compound	symmetry	case	method	remark	formation energy with Fermi level in mid gap [eV]	most stable charge with Fermi level in mid gap [e]
alpha-aluminum oxide	R-3c, rhombohedral	Ga_Al, with the pure elements as reservoirs	rev-vdW-DF2 with HSE06 band edges	not checked against measurements	3.28	0.00
indium aluminum arsenide In3AlAs4	P-43m, cubic	Ru_i, an ordered alloy, with the pure elements as reservoirs	r2SCAN+rVV10 with HSE06 band edges	a lower state may be missing; not checked against measurements	2.77	1